First-principles data

Calculations on ordered Ta0.5Nb0.5S2 (P2/m, No. 10) with r2SCAN meta-GGA (remark: doubtful: it includes the strain energy of another functional's geometry) yield an energy of mixing from TaS2 and NbS2 in the P-3m1 structure of -3.569 meV/atom.